DFT results

decomposition of adsorbed Al(acac)Cl to adsorbed Al(acac) and an adsorbed chlorine atom on the Al/Ru-terminated (110) surface of RuAl, acac: acetylacetonate by RPBE//rev-vdW-DF2 (remark: this method puts whole depositions too far uphill) => ΔrE for separately adsorbed species -0.49 eV
the reaction cyclo[C(CH3)(SiI2)CHCHCHCH]* → cyclo[C(CH3)(SiI)CHCHCHCH]* + I* on Si-terminated ZrSi2(021) (axes c < a < b) by r2SCAN+rVV10//rev-vdW-DF2 (remark: not checked against measurements) => ΔrE for separately adsorbed species -1.24 eV
ZnF2(110), ligand transfer F* + AlCl(CH3)2 → Cl* + AlF(CH3)2, which hands Cl to a top Zn atom (originally bonded to 5 F; already with 1 Cl in place of as many F), 1.65 nm² cell by r2SCAN+rVV10 (remark: not checked against measurements; other bonds change too; the product has a lower form) => overall reaction energy, separated reactants to separated products 0.42 eV, desorption energy of the gaseous reaction product 2.34 eV
CCC* dissociation into C2* and C* on the Al/Co-terminated CoAl(110) surface by rev-vdW-DF2 (remark: not checked against measurements; the program warned about an electronic state) => ΔrE for separately adsorbed species -0.07 eV
the reaction Sc(CH3NCH2)(N(CH3)2)* → Sc(N(CH3)2)* + CH3NCH2* on Sc/Si-terminated ScSi(010) (axes c < a < b) by r2SCAN+rVV10//rev-vdW-DF2 (remark: this method puts whole depositions too far uphill) => ΔrE for separately adsorbed species 1.78 eV
Ru(10-10) + 1.1 Cl nm⁻² (terrace), etch step *RuO2 + *Cl → RuO2Cl(g) (the Ru is an adatom, and takes Cl from the terrace), 0.92 nm² surface cell by RPBE//r2SCAN+rVV10 (remark: not checked against measurements; its electronic state is in doubt; r2SCAN+rVV10's magnetism here may be an artefact; the open-shell product is less sure) => ΔE_rxn (to separated products) 5.20 eV, desorption energy of the gaseous reaction product 4.68 eV
amorphous Al3O3N, reaction Al-N + H2 → Al-H + H-N of one molecule with one Al-N bond, at one 1.89 Å bond picked as typical, with the attacked Al bonded to 1 O and 3 N, and the leaving N to 4 Al at angles of 82°, 88° and 114° to the bond by r2SCAN+rVV10 (remark: this method missed its lab check on reaction energies; a learned potential made the glass; other bonds change too; the search is unsure in glasses with a metal; the attacked bond doesn't fully break) => product-state energy with the free molecule plus empty glass as the zero of energy (negative = more stable) 1.60 eV
reaction Ir(MeCp)(cod)* + O* → Ir(cyclo[C(CH2)CHCHCHCH])(cod)* + OH* on Ir(100), cod: 1,5-cyclooctadiene by RPBE//rev-vdW-DF2 (remark: this method puts whole depositions too far uphill; an adsorbate's ring lies on the surface, and has nearly left its metal) => ΔrE for separately adsorbed species -2.01 eV
*Mo(NH2)Br4 + *H → *Mo(NH2)Br3 + *HBr over Mo/N-terminated β-phase Mo2N(001) by r2SCAN+rVV10//rev-vdW-DF2 (remark: this method puts whole depositions too far uphill; may include the slab's own magnetism) => ΔrE for separately adsorbed species 1.34 eV
reaction Ni(tmeda)* → Ni* + tmeda* on Si-terminated NiSi2(111) precovered with 5.2 Cl per nm², 1.15 nm² cell, tmeda: tetramethylethylenediamine by RPBE//rev-vdW-DF2 (remark: this method puts whole depositions too far uphill) => ΔrE for separately adsorbed species 0.53 eV
elementary step *SiIN(C(CH3)(NCH(CH3)2))(CH(CH3)2) → *iPr-amd + *SiI on CoSi2(110) (Co/Si-terminated), iPr-amd: N,N'-diisopropylacetamidinate by r2SCAN+rVV10//rev-vdW-DF2 (remark: not checked against measurements) => ΔrE for separately adsorbed species -0.87 eV
otherwise H-covered Ge(110), reaction F* + H* → HF(g) (recombinative desorption) at two bonded surface atoms (Ge-F and Ge-H), 1.36 nm² cell by RPBE//r2SCAN+rVV10 (remark: not checked against measurements) => ΔE_rxn (separated products) 1.18 eV, reaction energy ΔE before by-product desorption, products adsorbed 1.13 eV, energy cost of desorbing the gaseous product from the surface 0.05 eV
Nb2O5 glass, reaction Nb-O + HF → Nb-F + H-O of one molecule with one Nb-O bond, at a typical 1.9 Å bond making Nb–O–Nb angles of 106° and 131°, target Nb bonded to 6 O, leaving O to 3 Nb by PBE0-D3(BJ) on r2SCAN+rVV10 geometries (remark: the same calculation in r2SCAN+rVV10 missed its lab check on reaction energies; a learned potential made the glass; the search is unsure in glasses with a metal; the attacked bond doesn't fully break) => product-state energy with the free molecule plus empty glass as the zero of energy (negative = more stable) 0.21 eV
reaction AlH(EtCp)* → Al(EtCp)* + H* on Al-terminated NiAl(100) by r2SCAN+rVV10//rev-vdW-DF2 (remark: this method puts whole depositions too far uphill; an adsorbate's ring lies on the surface, and has nearly left its metal) => ΔrE for separately adsorbed species 0.11 eV
decomposition of surface-bound CH into carbon and H adatoms on Rh(100) by RPBE//rev-vdW-DF2 (remark: not checked against measurements) => ΔrE for separately adsorbed species -0.11 eV
bare Ta(110), reaction Ti(NMe2)3* → Ti(NMe2)2* + NMe2* (further dissociation; following Ti(NMe2)4 → Ti(NMe2)3* + NMe2*; the grafted Ti is bonded to three Ta of the surface), 1.23 nm² cell by RPBE//r2SCAN+rVV10 (remark: not checked against measurements; the starting surface has a lower form) => reaction energy to the product, at the best site found 0.42 eV